Computed values

formula & space group & method & result \\
\hline
CuSrAs & No. 194 & r²SCAN & orientation-averaged linear CTE (100 K) 10.9 ppm/°C; orientation-averaged linear CTE (200 K) 13.9 ppm/°C; orientation-averaged linear CTE (300 K) 14.6 ppm/°C; orientation-averaged linear CTE (400 K) 14.8 ppm/°C; orientation-averaged linear CTE (500 K) 14.9 ppm/°C; orientation-averaged linear CTE (700 K) 15.1 ppm/°C \\
α-MoO$_{3}$ & - & r²SCAN+rVV10 & orientation-averaged linear CTE (100 K) 10.8 ppm/°C; orientation-averaged linear CTE (200 K) 14.7 ppm/°C; orientation-averaged linear CTE (300 K) 15.9 ppm/°C; orientation-averaged linear CTE (400 K) 16.4 ppm/°C \\
AlCuSeS & No. 9 & r²SCAN & orientation-averaged linear CTE (1000 K) 9.8 ppm/°C; orientation-averaged linear CTE (1300 K) 9.9 ppm/°C \\
ZrSr$_{6}$O$_{8}$ & No. 225 & r²SCAN & orientation-averaged linear CTE (100 K) 5.5 ppm/°C; orientation-averaged linear CTE (200 K) 9.4 ppm/°C; orientation-averaged linear CTE (300 K) 10.8 ppm/°C; orientation-averaged linear CTE (400 K) 11.4 ppm/°C; orientation-averaged linear CTE (500 K) 11.7 ppm/°C; orientation-averaged linear CTE (700 K) 12.0 ppm/°C \\